DFT results

With DFT (r2SCAN), we obtain for Mg2Ge2As3P (space group C2) an energy separation between the two highest valence bands of 0.15 eV.
Calculations on C11H15N3O6S (space group P21) with r2SCAN+rVV10 yield a hole effective mass along b of 6.5 m₀ and a hole effective mass along the a axis of 6.8 m₀.
Calculations on TiRhCuGa (space group F-43m) with DFT (r2SCAN) yield an interband imaginary permittivity ε″ at 0.5 eV of 25, an interband imaginary permittivity ε″ at 0.75 eV of 7.1, an interband imaginary permittivity ε″ at 1 eV of 8.4, an interband imaginary permittivity ε″ at 1.25 eV of 35, an interband imaginary permittivity ε″ at 1.5 eV of 21 and an interband imaginary permittivity ε″ at 2 eV of 22.
Calculations on CaBa2SbO6 (space group R-3) with DFT (r2SCAN) yield a Bader partial charge averaged over Ba sites of 1.60 e, a Bader partial charge averaged over Ca sites of 1.57 e, a Bader partial charge averaged over Sb sites of 3.06 e and a Bader partial charge averaged over O sites of -1.30 e.
Calculations on NiMg2As2 (space group P63/mmc) with DFT (r2SCAN) yield a reflectance at 450 nm of 42 %, a reflectance at 550 nm of 40 %, a reflectance at 633 nm of 42 % and a reflectance at 650 nm of 44 %.
With r2SCAN+U shifted to the HSE06 gap, we obtain for CrSrF6 (space group R-3) an energy at which direct absorption first reaches 1 per micrometre of 3.35 eV, a calculated offset of the absorption onset above the band gap of 0.13 eV, an energy at which direct absorption first reaches 10 per micrometre of 5.29 eV, a direct optical absorption coefficient α at λ = 589 nm of 0.00 per μm and a theoretical maximum power conversion efficiency of a 0.5 μm thick solar cell from direct absorption of 0.9 %.
With r2SCAN+rVV10, we obtain for C12H14N4NiO6 (space group P-1) a local magnetic moment on Ni of 1.66 μB.
With DFT (r2SCAN), we obtain for FeTm2C4 (space group Ibam) a highest spin magnetic moment μ_spin in any atom-centred sphere with 4f moments left out of 0.48 μB.
With r2SCAN+rVV10, we obtain for U3PaTl3Te8 (space group R-3m) an average Bader volume per Tl atom of 32.5 Å^3, an average Bader volume per Pa atom of 23.6 Å^3, an average Bader volume per U atom of 24.2 Å^3 and an average Bader volume per Te atom of 44.5 Å^3.
Calculations on Hf4Mg2CN (space group P-3m1) with DFT (r2SCAN) yield a hafnium 5d occupation number per atom of 3.0, an occupied Hf 5d band centre relative to EF of -2.35 eV, a carbon 2p occupation number per atom of 3.3, an occupied C 2p band centre relative to EF of -3.59 eV, a nitrogen 2p occupation number per atom of 4.1 and an occupied N 2p band centre relative to EF of -5.81 eV.
Calculations on Ba3Ga2Al3 (space group P63/mmc) with DFT (r2SCAN) yield a resistivity–mean free path product along the worst axis of 31.7 ×10⁻¹⁶ Ω m².
Calculations on ordered InSe0.5S0.5 (space group P3m1) with r2SCAN+rVV10 yield a conduction-band effective mass parallel to the ab plane of 0.21 m₀ and an electron effective mass along [001] of 0.24 m₀.
Calculations on Pt2YSi2 (space group I4/mmm) with DFT (r2SCAN) yield an average Bader volume per Y atom of 14.8 Å^3, an average Bader volume per Pt atom of 21.8 Å^3 and an average Bader volume per Si atom of 13.6 Å^3.
Calculations on Pd2CrTe6 (space group C2/m) with r2SCAN+rVV10 yield a ΔEf of -0.31 eV atom⁻¹.
Calculations on CuP15 (space group P-1) with r2SCAN+rVV10 yield a P–P nearest-neighbor distance of 2.16 angstrom and a nearest-neighbour bond length d(Cu–P) of 2.30 angstrom.
Calculations on C10H15ClCuN2O2S (space group P-1) with r2SCAN+rVV10 yield a nearest-neighbour bond length d(H–O) of 0.99 angstrom, a nearest-neighbour bond length d(H–C) of 1.08 angstrom, a nearest-neighbour bond length d(C–O) of 1.26 angstrom, a nearest-neighbour bond length d(N–C) of 1.32 angstrom, a nearest-neighbour bond length d(C–S) of 1.80 angstrom and a nearest-neighbour bond length d(N–Cu) of 1.93 angstrom.